First-principles data

compound, symmetry, case, method, result
Nb3Co, Pm-3n, -, r2SCAN, cell volume per atom 16 Å³/atom
SrV8O20, P2, -, HSE06, calculated bandgap energy 2.1 eV
Sr₂PtTiO₆, No. 87, -, HSE06, calculated direct gap Eg^dir 2.66 eV; crystallographic density Dx 7.14 g/cm^3; signed distance to the hull of all other phases (positive above) 5 meV/atom
NaBC, No. 187, -, a fit to the RPA's screening (on r2SCAN's bands), range-separation parameter 1.31 Å⁻¹
LaYCl₃, No. 12, -, HSEsol, calculated direct gap Eg^dir 1.07 eV; crystallographic density Dx 3.97 g/cm^3; signed distance to the hull of all other phases (positive above) 36 meV/atom
RbTaF₆, No. 225, -, r2SCAN0, E_f -3.6 eV/atom
CrSbO4, I41md, element: Cr, PBEsol+U+V, mean Hubbard parameter U from linear-response calculations 6.70 eV; mean linear-response V (metal–ligand) 1.19 eV; d-state share of the valence band edge calculated with PBEsol+U+V 13 %
TiGeO₃, No. 148, -, r2SCAN+rVV10, crystallographic density Dx 4.06 g/cm^3; signed distance to the hull of all other phases (positive above) 114 meV/atom; E_coh per atom 5.99 eV/atom